Computed values

With ωB97X-D3(BJ), we obtain for gaseous BH3(NCMe)⁺ (doublet, cation of: (acetonitrile)trihydridoboron) a vibrational zero-point energy of 2.035 eV.

Calculations on gaseous BFI⁺ (singlet, cation of: fluoroiodoboron) with ωB97X-D3(BJ) yield a vibrational zero-point energy of 0.180 eV.

Calculations on gaseous SnMe2(NH2) (name: amidodimethyltin) with ωB97X-D3(BJ) yield a vibrational zero-point energy of 2.639 eV.

Calculations on gaseous ZrCl(OH)⁻ (doublet, anion of: chloro(hydroxo)zirconium) with ωB97X-D3(BJ) yield a vibrational zero-point energy of 0.350 eV.

With ωB97X-D3(BJ), we obtain for gaseous GeHCl⁻ (doublet, anion of: chlorogermylene) a vibrational zero-point energy of 0.171 eV.

Calculations on gaseous SiCl(SH) (name: chloro(sulfanyl)silicon) with ωB97X-D3(BJ) yield a vibrational zero-point energy of 0.320 eV.

Calculations on gaseous IrCp(CNMe)⁺ (doublet, cation of: (cyclopentadienyl)(methyl isocyanide)iridium) with ωB97X-D3(BJ) yield a vibrational zero-point energy of 3.623 eV.

With ωB97X-D3(BJ), we obtain for gaseous ZrOF2⁻ (doublet, anion of: difluorooxozirconium) a vibrational zero-point energy of 0.157 eV.

With ωB97X-D3(BJ), we obtain for gaseous SiMe2(NMe2)⁻ (singlet, anion of: (dimethylamido)dimethylsilicon) a vibrational zero-point energy of 4.189 eV.

Calculations on gaseous ReMe3⁻ (quartet, anion of: trimethylrhenium) with ωB97X-D3(BJ) yield a vibrational zero-point energy of 2.790 eV.

With ωB97X-D3(BJ), we obtain for gaseous OsI2⁺ (sextet, cation of: osmium diiodide) a vibrational zero-point energy of 0.034 eV.

Calculations on gaseous CoCl2 (name: cobalt dichloride) with ωB97X-D3(BJ) yield a vibrational zero-point energy of 0.063 eV.

Calculations on gaseous PO(OMe)⁺ (doublet, cation of: methoxooxophosphorus) with ωB97X-D3(BJ) yield a vibrational zero-point energy of 1.250 eV, a lowest vibrational frequency in the harmonic approximation of 70 cm-1 and a highest ν_harm of 3245 cm-1.

With ωB97X-D3(BJ), we obtain for gaseous AlH2Br⁺ (doublet, cation of: bromodihydridoaluminium) a vibrational zero-point energy of 0.338 eV.

With ωB97X-D3(BJ), we obtain for gaseous InMe2I⁻ (doublet, anion of: iododimethylindium) a vibrational zero-point energy of 1.909 eV.

Calculations on gaseous SiMeCl⁻ (doublet, anion of: chloro(methyl)silicon) with ωB97X-D3(BJ) yield a vibrational zero-point energy of 0.999 eV, a lowest vibrational frequency in the harmonic approximation of 178 cm-1 and a highest ν_harm of 3081 cm-1.